Calculated properties

Calculations on scandium lanthanum silicide (Sc2LaSi6) in P6/mmm with DFT-PBEsol (remark: doubtful) yield a resistivity from phonons at 300 K (in the basal plane) of 47.56 μΩ cm, a resistivity from phonons at 300 K (along c) of 47.90 μΩ cm, an electron-phonon coupling constant λ of 1.021 and an electrons' mean free path at 300 K of 2.989 nm.